Relaxed structures from a DFT study of rock-salt MgO with 2 Cd for Mg in 16 formula units; one quasi-random cell, stress-free

They can include metastable forms, forms that only their symmetry keeps from distorting, and reference structures, such as a clean host or a free molecule. Many lattices were held, and may come from another functional. Learned potentials proposed many of the starting structures, and made any amorphous part.

A crystal, started in the rock salt structure (CdMg7O8), relaxed in r2SCAN+rVV10 with the lattice free:
{"group": "Fmmm", "cell": {"a": 8.538, "b": 12.051, "c": 12.094}, "sites": [["Cd", "8h", 0, 0.1254, 0.5], ["Mg", "8h", 0, 0.123, 0], ["Mg", "16j", 0.25, 0.25, 0.1272], ["Mg", "16m", 0, 0.125, 0.248], ["Mg", "16n", 0.245, 0, 0.1274], ["O", "8i", 0, 0, 0.1247], ["O", "8i", 0, 0, 0.3606], ["O", "16k", 0.25, 0.1251, 0.25], ["O", "16m", 0, 0.2441, 0.1315], ["O", "16o", 0.237, 0.125, 0]]}

A crystal, started in the rock salt structure (CdMg7O8), relaxed in LDA with the lattice free:
{"group": "Fmmm", "cell": {"a": 8.478, "b": 11.97, "c": 12.008}, "sites": [["Cd", "8h", 0, 0.1256, 0.5], ["Mg", "8h", 0, 0.1231, 0], ["Mg", "16j", 0.25, 0.25, 0.1271], ["Mg", "16m", 0, 0.125, 0.2482], ["Mg", "16n", 0.2455, 0, 0.1272], ["O", "8i", 0, 0, 0.1247], ["O", "8i", 0, 0, 0.361], ["O", "16k", 0.25, 0.1251, 0.25], ["O", "16m", 0, 0.2442, 0.1313], ["O", "16o", 0.2373, 0.125, 0]]}

A crystal, started in the rock salt structure (CdMg7O8), loosely relaxed in PBEsol with the lattice free:
{"group": "Fmmm", "cell": {"a": 8.576, "b": 12.109, "c": 12.145}, "sites": [["Cd", "8h", 0, 0.1256, 0.5], ["Mg", "8h", 0, 0.1231, 0], ["Mg", "16j", 0.25, 0.25, 0.127], ["Mg", "16m", 0, 0.125, 0.2482], ["Mg", "16n", 0.2455, 0, 0.1272], ["O", "8i", 0, 0, 0.1247], ["O", "8i", 0, 0, 0.3611], ["O", "16k", 0.25, 0.1251, 0.25], ["O", "16m", 0, 0.2442, 0.1313], ["O", "16o", 0.2374, 0.125, 0]]}
